We ran MACE-MPA-0 (machine-learned potential) on InGa$_{2}$AlP$_{4}$ (No. 111) and found that its volume is 22.3 Å³/atom.
When Sr$_{2}$N$_{2}$Cl (No. 15) ((001) biaxial strain, ε = -3%) is calculated with DFT-r2SCAN, the longest distance from N to its first shell of neighbours is 1.310 Å and the strain normal to the (001) plane is 1.886 %.
When Y$_{6}$CN$_{2}$O$_{3}$ (No. 12) is calculated with AM05, the density of states within about 0.4 eV of the Fermi level is 0.203 states/eV per atom.
We ran DFT-PBEsol on Mo2RhNi (I4/mmm) (remark: doubtful: the average over energy may be far from the value at the Fermi level itself, and can even change the other way) and found that its density of states within about 0.2 eV of the Fermi level is 0.956 states/eV per atom and its mean Fermi velocity is 3.673 10⁵ m/s.
When monoclinic ScOF (P21/c) is calculated with DFT-PBEsol, the lowest optical phonon at the zone centre (negative if imaginary) is 85.63 cm⁻¹, the mean electronic relative permittivity is 3.786 and the long-wavelength refractive index (mean over directions) is 1.946.
We ran DFT-r2SCAN on Na$_{2}$CuSnCl$_{6}$ (No. 146) and found that its density is 3.067 g/cm³, its mean distance to the nearest neighbour is 2.560 Å, its lattice constant a is 6.771 Å, its lattice constant c is 18.04 Å and its mean distance from the Cu site to its 6 nearest neighbours is 2.484 Å.
When ScAu2Ga (Fm-3m) is calculated with PET-OMAD-S (machine-learned potential), the volume is 17.3 Å³/atom.
When Nb$_{3}$MoSi$_{2}$Ge$_{2}$ (No. 25) is calculated with DFT (LDA), the density of states within about 0.2 eV of the Fermi level is 0.497 states/eV per atom.
We ran DFT-PBEsol on NbCoP (No. 189) and found that its volume is 12.5 Å³/atom.
When 2H-barium nickelate (+2% biaxial strain in the (0001) plane) is calculated with DFT-HSE06, the calculated smallest direct gap is 3.220 eV.
We ran r²SCAN+D3(BJ) on SrCaBr4 (P2/m) and found that its highest zone-centre vibration of the computed cell is 219.6 cm⁻¹.
When K$_{2}$ZnZrS$_{4}$ (No. 10) is calculated with DFT (LDA), the transverse speed of sound in a polycrystal is 2.674 km/s and the elastic Debye temperature is 320.8 K.